Computed values

* Ga7P6As [No. 44]: LDA directional harmonic mean hole mass ⟨1/mh*⟩⁻¹ 0.183 m_e
* ScAgPBr [No. 160]: PBE directional harmonic mean hole mass ⟨1/mh*⟩⁻¹ 0.750 m_e, C11 88.49 GPa, C12 21.76 GPa, C13 2.03 GPa, C33 10.43 GPa
* Zr2N2S [P-3m1]: PBE directional harmonic mean hole mass ⟨1/mh*⟩⁻¹ 0.436 m_e
* B5NP4 [No. 8], -1% [010] uniaxial strain: PBEsol directional harmonic mean hole mass ⟨1/mh*⟩⁻¹ 0.291 m_e, ΔE vs. the undeformed cell 1.360 meV per atom, uniaxial stress (tension positive) -4.102 GPa
* ordered Hf0.5Zr0.5O2 [No. 123]: mBJ (remark: doubtful) directional harmonic mean hole mass ⟨1/mh*⟩⁻¹ 0.758 m_e
* Ti2CaSrO6 [No. 121]: r2SCAN+D3(BJ)-ATM (remark: doubtful) directional harmonic mean hole mass ⟨1/mh*⟩⁻¹ 1.802 m_e
* InGaYN3 [No. 156], in the unit cell of YScInN3: PBE+rVV10L directional harmonic mean hole mass ⟨1/mh*⟩⁻¹ 0.675 m_e
* HfZrPb2O6 [No. 99]: LDA directional harmonic mean hole mass ⟨1/mh*⟩⁻¹ 0.570 m_e
* Ge2Sb2Se2Te3 [No. 8]: PBEsol (remark: doubtful: the gap is so narrow that the bands may be inverted) directional harmonic mean hole mass ⟨1/mh*⟩⁻¹ 0.286 m_e
* α-FeBiO3, external pressure of 20 GPa: LDA+U directional harmonic mean hole mass ⟨1/mh*⟩⁻¹ 1.009 m_e, largest on-site spin moment 4.204 μ_B; vs measured: FeBiO3 (R3c) at ambient pressure: ordered moment = 3.75 μB (for Fe)
* AlGa2ScO6 [No. 146]: r2SCAN (remark: doubtful) directional harmonic mean hole mass ⟨1/mh*⟩⁻¹ 2.284 m_e
* Zr2GeSiO8 [No. 82], -3% [100] uniaxial strain, lateral dimensions fixed: LDA directional harmonic mean hole mass ⟨1/mh*⟩⁻¹ 1.293 m_e, uniaxial stress (tension positive) -13.98 GPa
* CdZn2CaO4 [No. 6]: PBEsol (remark: doubtful) directional harmonic mean hole mass ⟨1/mh*⟩⁻¹ 1.755 m_e
* ZnPbSSe [No. 156]: PBEsol (remark: doubtful) directional harmonic mean hole mass ⟨1/mh*⟩⁻¹ 0.556 m_e
* NbNa3O8 [No. 121]: r2SCAN (remark: doubtful) directional harmonic mean hole mass ⟨1/mh*⟩⁻¹ 4.863 m_e
* LiNaSO [No. 156]: r2SCAN directional harmonic mean hole mass ⟨1/mh*⟩⁻¹ 1.211 m_e
* AlAgK2Cl6 [No. 225], under biaxial strain of +0.8% in the (001) plane: GLLB-SC (remark: doubtful) directional harmonic mean hole mass ⟨1/mh*⟩⁻¹ 1.058 m_e
* PbCs2GeO4 [No. 5]: PBEsol (remark: doubtful) directional harmonic mean hole mass ⟨1/mh*⟩⁻¹ 3.650 m_e
* GeSiO4 [C2221]: GLLB-SC directional harmonic mean hole mass ⟨1/mh*⟩⁻¹ 2.559 m_e
* ordered W0.5Mo0.5O3 [No. 103]: LAK (remark: doubtful) directional harmonic mean hole mass ⟨1/mh*⟩⁻¹ 3.428 m_e
* Zn6Cd2S5Se3 [No. 156], +1.5% biaxial strain in (11-20), no Poisson relaxation: PBE directional harmonic mean hole mass ⟨1/mh*⟩⁻¹ 0.381 m_e
* ordered PbS0.25Se0.75 [No. 74]: PW91 (remark: doubtful: the gap is so narrow that the bands may be inverted) directional harmonic mean hole mass ⟨1/mh*⟩⁻¹ 0.100 m_e
* chalcopyrite MgSiP2, -1.6% [001] uniaxial strain: PBE directional harmonic mean hole mass ⟨1/mh*⟩⁻¹ 0.342 m_e, ΔE vs. the undeformed cell 0.652 meV per atom, uniaxial stress (tension positive) -0.571 GPa
* Föppl-structure LiO, -0.5% [11-20] uniaxial strain: PBE (remark: doubtful) directional harmonic mean hole mass ⟨1/mh*⟩⁻¹ 2.680 m_e